First-principles data

Crystal, Symmetry, System, Functional, Remark, Result
SnS-type monolayer SnSiTe2 with Si and Te in the upper half and Sn and Te in the lower half, -, structural relaxation initialized in a polar state, HSE06 on r2SCAN+rVV10 geometries, not checked against measurements; another form is lower than the polar one, calculated energy band gap 0.95 eV
zinc-blende GaAs, -, "oxygen substitutional on arsenic neighboring a silicon substitutional on arsenic, global-minimum configuration found for each charge state", DFT-HSE06, -, "lowest principal elastic dipole moment at charge 0 (positive sign: defect expands the lattice) -10.8 eV; second-largest principal component of the elastic dipole tensor for charge state 0 (positive if the defect expands the lattice) -10.7 eV; highest principal component of the elastic dipole tensor, P_max (charge state 0, positive for expansion of the host) 0.2 eV"
reaction of HF2⁻ with SiF3-CH2F in water that breaks the Si-C bond (cluster model of an as-made or post-plasma low-k film), -, "extra explicit waters: 3, etchant: 1 M, mechanism: associative", ωB97M-V/SMD//B3LYP-D4, "this method missed its lab check; no saddle was found, so a constrained structure stands in for it", "ΔG_TS1 referenced to the separate reactants (Si–F bond making and H transfer, T = 25 °C) 28.9 kJ/mol"
amorphous In-Ga-O with In:Ga = 1:2, -, "O atom (bonded to 3 Ga; 2.89 Å from the defect) at an O vacancy (charge 0; the missing O was bonded to 3 Ga; nearest metals Ga at 1.5 Å, In at 2.2 Å, Ga at 2.8 Å, Ga at 2.9 Å and Ga at 3.4 Å)", HSE06 on r2SCAN geometries, such values missed their lab check; a learned potential made the glass, ¹⁷O C_Q 5.47 MHz
transition state of the gas-phase reaction Hf(CH3)2Cp2 + HOSiH2OSiH2OH → Hf(OSiH2OSiH2OH)(CH3)Cp2 + CH4, -, singlet path; path: direct proton transfer from the second OH; second reactant: a molecular model of a pair of neighbouring silanols; surface modeled: silica, ωB97X-D3(BJ), -, bond-breaking Hf···C distance 2.49 angstrom; breaking-bond Hf-C MBO 0.63; H-O distance (shorter breaking bond) 0.96 Å; H-O Mayer bond order (shorter breaking bond) 0.90; H-O distance (longer breaking bond) 1.09 Å; H-O Mayer bond order (longer breaking bond) 0.53
tetragonal SnO, -, "sodium substitutional on tin neighboring an yttrium substitutional on tin, charge 0, atom: Y with 4 O at 2.16 to 2.24 Å, part of the defect", PBEsol ΔSCF on r2SCAN geometries, "such values missed their lab check, which had only other elements; less sure, as charge may have moved towards the hole", Y 3d core-level binding energy shift relative to substitutional Y on the Sn site in charge state +1 -0.35 eV
Mo(110) slab with a p(2×1) array of O adatoms in threefold-coordinated hollows (½ monolayer), -, "C atom (in C3H8N; bonded to 3 H and N) of reacted Hf(NEtMe)4 (split into C9H24HfN3 (on Mo and O) and C3H8N (on Mo)), surface coverage 0.55 nm⁻²", r2SCAN ΔSCF on r2SCAN+rVV10 geometries, "its lab check passed, but had no case like this; other products may be lower", "EB(C 1s) (EF = 0, calibrated to one experimental line) 285.06 eV"
GaN(0001) covered with ¾ Cl per top-layer Ga, -, "recoil ejection of Cl from the surface, chlorine at a depth of 0.24 Å from the slab's highest atom, attached through 2 Cl–Ga bonds, recoiling perpendicularly outward, 0 K, 1.05 nm² cell", r2SCAN molecular dynamics, not checked against measurements; the fragment may still share charge with the slab where its flight was stopped, recoil energy threshold 4.66 eV; threshold recoil energy as a multiple of the removal energy without relaxation 1.07
Si(110) with adsorbed H covering the rest of the surface, -, "band of the symmetric Ge-H stretch of GeH3 bonded to Ge (one mode per cell) at the reacting site after the step Ge2H6(g) → Ge2H5* + H* (at two bonded surface atoms (bare Si and bare Si)), 1.3 nm² per periodic cell", rev-vdW-DF2, the product may have lower forms, average length of the bonds undergoing the stretching vibration 1.541 angstrom
a regular Si atom (as a self-trapping site) near the interface of amorphous HfO2 on amorphous SiO2, -, "2.9 Å into the amorphous SiO2 from interface 1, at a site bonded to 4 O", DFT-HSE06, one site in one model; one charge is only metastable; a nearby site is lower; not converged with the cell's size; this method missed its lab check, "vertical transition level relative to the a-HfO2 valence band maximum, q = -2 → -1 3.60 eV; relaxation energy after the vertical transition from charge -2 to -1 2.09 eV; mass-weighted atomic displacement on charge capture or emission, ΔQ (-1/-2) 8.8 amu^½ Å"
monoclinic Ga2O3, -, "calcium substitutional on gallium neighboring a silicon substitutional on gallium, charge 0, at a 6-fold site of Ga and a 4-fold site of Ga, C1 symmetry, local vibrational mode: the 2nd highest of 4", DFT-r2SCAN, "its lab check passed, but had no case like this", "ν_harm 898 cm^-1; wavenumber ν̃ in the harmonic approximation (Si-30 replacing Si-28 on the defect's Si site) 887 cm^-1; ω_harm (¹⁶O→¹⁸O, one O at 1.65 Å from defect Si) 882 cm^-1"
alpha-quartz SiO2, -, "nitrogen substitutional on oxygen neighboring a zirconium substitutional on silicon, global-minimum configuration found for each charge state", DFT-r2SCAN, the pair may not be bound; depends on the cell's size; not checked against measurements, "pressure dependence of the (+1/0) level above EV, d(ET − EV)/dP 77 meV/GPa; d(EC − ET)/dp, +1/0 level 16 meV/GPa"
dissociation of adsorbed Al(CH3CH(CH2)CH3)2(Cp) into adsorbed Al(CH3CH(CH2)CH3)2 and adsorbed Cp on Al/Rh-terminated RhAl(110), -, -, harmonic transition-state theory on r2SCAN+rVV10//rev-vdW-DF2, "the same calculation in rev-vdW-DF2 missed its lab check on barriers; an adsorbate's ring lies on the surface, and has nearly left its metal; no saddle was found on the path", "200 °C forward rate constant, log10(k/s⁻¹) 12.9; 300 °C forward rate constant, log10(k/s⁻¹) 13.0; 400 °C forward rate constant, log10(k/s⁻¹) 13.0"
BN, F-43m, "O on N's site next to interstitial H, charge 0, C3v symmetry, local vibrational mode: the 2nd highest of 2, a bend or wag of H across its bond to B, 2-fold degenerate", DFT-r2SCAN, -, mode kinetic energy fraction on the defect H 0.94
"amorphous mixed oxide of indium, gallium and zinc in the atomic proportions 2:3:1", -, "Ga atom (with a share of the trapped electrons; neighbours O at 1.86, 1.87 and 1.93 Å; nearest metal Ga at 2.47 Å; 1.64 Å from the defect) at an O vacancy holding one H (charge -1; as H on metal; the missing O was bonded to 1 In, 2 Ga and 1 Zn; nearest metals Ga at 1.6 Å, Ga at 1.8 Å, Zn at 2.5 Å, In at 2.8 Å and Ga at 3.3 Å)", DFT-r2SCAN, "such values missed their lab check; a learned potential made the glass; metals trap two of the electrons, and in HSE06 such forms are almost never as stable as charge +1", C_Q (e²qQ/h) of ⁷¹Ga 28.1 MHz; quadrupolar asymmetry 0.18
gaseous Si(NMe2)3(OH), -, name: tris(dimethylamino)(hydroxy)silane, G0W0@ωB97X-D3(BJ)//ωB97X-D3(BJ), -, "IE of occupied level 13, numbered from the top with degenerate levels merged 15.5 eV; IE of occupied level 14, numbered from the top with degenerate levels merged 16.1 eV; IE of occupied level 15, numbered from the top with degenerate levels merged 16.7 eV; IE of occupied level 16, numbered from the top with degenerate levels merged 17.9 eV"